With rev-vdW-DF2, we obtain for As2Te3 (space group C2) a formation energy of 0.05 eV per atom. In experiments on As2Te3 (C2/m), the formation enthalpy is -9 kcal/mol (298 K).